Compound  System  Method  ΔH relative to R-3 [meV atom⁻¹]
diamond-cubic Ge  at a pressure of 2.5 GPa  DFT-PBE  -104.2